Computed values

We ran DFT-PBEsol on the band of the Si-C stretch of CH3 bonded to Si (mixed with the wag of SiH2 bonded to C and Ge; one mode per cell) at the reacting site after the step SiH3CH3(g) → SiH2CH3* + H* (at two bonded surface atoms (bare Ge and bare Ge)) on otherwise H-terminated Si(110) (1.3 nm² cell) (remark: not checked against measurements; the product may have lower forms) and found that its infrared intensity (per cell, field normal to the surface) is 17 km/mol. We ran r2SCAN+rVV10 on the band of the skeletal bend at CH bonded to two C and Pt (mixed with the rock of CH2 bonded to C and Ru; antisymmetric Pt-C stretch of CH3 bonded to Pt; one mode per cell) at the reacting site after the step Pt(MeCp)Me3 → C9H15Pt* + H* (Pt(MeCp)Me3 dissociates at a C-H bond of the ring's methyl) on Ru(0001), with a quarter layer of O in hcp hollows (2×2) (1.0 nm² cell) (remark: not checked against measurements; the product may have lower forms) and found that its infrared intensity (per cell, field normal to the surface) is 8.7 km/mol.